Simulation summary

We ran PBEsol on C diffusion along the coincidence interface of Rh(111) with N-terminated TiN(111) (matched at 16:13 surface cells, rotated by 13.9°, TiN strained by -0.4% and -0.4%) (remark: the same calculation in r2SCAN missed its lab check; an idealized interface) and found that its substitutional carbon energy relative to the most stable carbon state there is 0.24 eV and its energy difference between interstitial C and the most stable state of C there is 0.00 eV.